Computed values

Task: estimate the r2SCAN+rVV10//rev-vdW-DF2 result for the reaction Co(acac)* → Co(CH3C(O)CHC(CH2)O)* + H* on Si-terminated CoSi2(111) (acac: acetylacetonate) (remark: this method puts whole depositions too far uphill).
Answer: reaction energy at infinite separation of the adsorbed species -0.54 eV

Task: estimate the r2SCAN+rVV10 result for the reaction B-N + HF → B-F + H-N of one molecule with one B-N bond in sp²-bonded a-BN (pre-reaction complex at one 1.48 Å bond chosen for its low TS energy, attacked B coordinated by 3 N, leaving N by 3 B at 102° and 143° to that bond) (remark: the glass is a bond-switching model).
Answer: distance of the departing nitrogen atom from the attacked boron atom 1.50 angstrom, distance between the attacked B and the F of the molecule 2.71 angstrom, separation between the incoming molecule's F and the transferred H 0.98 angstrom and N···H distance (leaving atom to transferred atom) 2.65 angstrom

Task: estimate the HSE06 ΔSCF on r2SCAN+rVV10 geometries result for an F atom (in F4HOW; bonded to W; one of 4 alike) of the adsorbed product of the step O-WF5* + H2O → O-WF4(OH)* + HF (earlier: WF6 binds at O-H and loses F as HF) on silanol-terminated SiO2 (α-cristobalite, (101) face) with 4.9 single ≡Si–OH sites per nm² (adsorbed at a surface density of 0.61 × 10¹⁴ per cm²) (remark: not checked against measurements; the product may have lower forms; less sure, as electrons probably drifted into a level that the hole pulls down).
Answer: F 1s CLS vs. W-bonded F in gas-phase WF6 -2.09 eV

Task: estimate the rev-vdW-DF2//r2SCAN+rVV10 result for the etch reaction AgCl(s) + HNMe2(g) → Ag(NMe2)(g) + HCl(g) of bulk crystalline AgCl in Fm-3m (remark: only r2SCAN+rVV10 has a lab check's verdict).
Answer: total reaction energy per atom removed 3.49 eV

Task: estimate the RPBE on rescaled r2SCAN geometries result for a free-standing 0.47 nm diameter [110] nanowire of TiAl in P4/mmm (indices of the four-atom cell, 3 atoms per repeat, as Al2Ti) (remark: the relaxation wasn't fully converged).
Answer: maximum atomic magnetic moment 1.24 μB, minimum atomic magnetic moment m_min (negative when opposite to the largest moment) 0.02 μB and summed site magnetic moments Σm_i per 3-atom cell 1.28 μB

In the lab, LaSb (Fm-3m) shows a = 6.48 Å (NaCl type (B1)).
Task: estimate the DFT-r2SCAN result for NaCl-type LaSb (remark: without dispersion, so weakly bound layers or chains may lie too far apart).
Answer: cell parameter a 6.564 angstrom

Task: estimate the HSE06 on r2SCAN geometries result for monoclinic β-Ga2O3 (C2/m) with 8.33% of the Ga atoms replaced by Mo (3.2×10²¹ cm⁻³) (periodically repeated neutral dopants, site with 6 O neighbors, r2SCAN lattice constants of the pristine host, no SOC) (remark: not checked against measurements).
Answer: mean energy of the minority-spin Mo d level in the conduction band (above the valence band edge) 6.91 eV, bottom of the minority-spin Mo d level in the conduction band (above the valence band edge) 6.57 eV, top of the minority-spin Mo d level in the conduction band (above the valence band edge) 7.17 eV, occupancy of the minority-spin Mo d resonance in the conduction band 0.0 % and share on Mo of the minority-spin Mo d level in the conduction band 74 %

Task: estimate the r2SCAN+rVV10 result for an O atom (in C4H13HfN2O; bonded to H and Hf) of the adsorbed product of the step O-Hf(NMe2)3* + H2O → O-Hf(NMe2)2(OH)* + HNMe2 (earlier: Hf(NMe2)4 binds at O-H and loses NMe2 as HNMe2) on hydroxylated monoclinic HfO2(-111), with 2.3 terminal OH and 2.3 bridging OH per nm² (coverage 0.76 per nm²) (remark: the product may have lower forms).
Answer: O–H bond length 0.95 angstrom, O–Hf bond length 1.94 angstrom and height z (z = 0 at the top heavy atom of the adsorbate-free surface) 2.7 angstrom